r2SCAN + T-matrix run on Ge (germanium), interstitial Co, q = +1, spin state 2S = 2 (remark: not checked against measurements; leaves out scattering by the defect's spin or reorientation) finished: lowest resonant phonon-scattering frequency, sharp or broad, from the scattering phase shifts = 3.4 THz